Calculated properties

crystal  symmetry  functional  remark  highest Γ-point phonon frequency [cm⁻¹]
Fe2BaSi  P6_3/mmc, #194  DFT (r2SCAN)  doubtful; without LO-TO splitting  378
PtAg2I3Br  Amm2, #38  DFT (LDA)  without LO-TO splitting  239
HfU2  P6/mmm, #191  hybrid DFT (HSE06)  without LO-TO splitting  151
CuRh  Pm-3m, #221  PET-OMat-S (machine-learned potential)  without LO-TO splitting  232